Simulation summary

crystal & space group & case & method & surface energy [J/m2] \\
\hline
MgZn2Te3 & #9 & (33-1) facet & r²SCAN+rVV10 & 0.44 \\